PBEsol ΔSCF on r2SCAN geometries run on zinc-blende gallium(III) phosphide, In-on-Ga substitution, charge 0, atom: P with 3 Ga at 2.35 Å and 1 In at 2.50 Å, 2.5 Å from the defect (remark: such values missed their lab check, which had only other elements; one k-point can split like atoms by about 0.3 eV) finished: P 2p BE shift vs. pristine crystal = -0.09 eV